SnZrHfS₆ in P3m1, trigonal (ε_biax = -2% in the (0001) plane) was studied in HSE06@PBE, where its calculated E_gap equals 1.65 eV.

Within PBE+D3(BJ), gallium monochloride in R3̄m, rhombohedral is found to have a cell volume per atom of 24.9 A^3/atom.

Hf₂SrBaO₆ in P4/mmm, tetragonal was studied in HSE06@PBE, where its calculated Eg^dir equals 5.688 eV.

Within GGA-PBEsol, InAlSc₂Y₂As₆ in P2/m, monoclinic is found to have a ΔHf of -0.91 eV per atom.